DFT results

We ran r2SCAN on an ordered Ta0.3Nb0.7(010) slab (space group C2/m) and found that its specific surface energy is 2.32 J/m2.
We ran HSE06 on Li2CdGeO4 (space group Pmn2_1) and found that its computed E_g is 4.18 eV.